Formula; Symmetry; System; Functional; Remark; Result
cubic Sc2O3; -; Gd at the Sc position (GdSc), 24d Wyckoff site with 6 oxygen neighbors, average site–O distance 2.12 Å; HSE06; -; "distance from the Gd atom to its nearest neighbour, O (charge 0) 2.21 Å; displacement of the Gd atom from the lattice site (charge 0) 0.04 Å"
rhombohedral perovskite LaAlO3; -; Gd at the La position (GdLa); r2SCAN; -; "distance from the Gd atom to its nearest neighbour, O (charge 0) 2.39 Å; displacement of the Gd atom from the lattice site (charge 0) 0.04 Å"
tetragonal BaTiO3; P4mm, #99; Gd at the Ti position (GdTi); DD-RSH-CAM; the perfect host is probably unstable at 0 K; "distance from the Gd atom to its nearest neighbour, O (charge +1) 2.18 Å; displacement of the Gd atom from the lattice site (charge +1) 0.09 Å; distance from the Gd atom to its nearest neighbour, O (charge -1) 2.20 Å; displacement of the Gd atom from the lattice site (charge -1) 0.08 Å"
normal spinel MgAl2O4; -; Gd at the Mg position (GdMg); HSE06; -; "distance from the Gd atom to its nearest neighbour, O (charge +1) 2.09 Å; displacement of the Gd atom from the lattice site (charge +1) 0.01 Å"
α-quartz GeO2; P3121; Gd on Ge's site; r2SCAN; -; "distance from the Gd atom to its nearest neighbour, O (charge +3) 2.00 Å; displacement of the Gd atom from the lattice site (charge +3) 2.15 Å; distance from the Gd atom to its nearest neighbour, O (charge +2) 2.09 Å; displacement of the Gd atom from the lattice site (charge +2) 1.30 Å; distance from the Gd atom to its nearest neighbour, O (charge 0) 2.10 Å; displacement of the Gd atom from the lattice site (charge 0) 0.50 Å"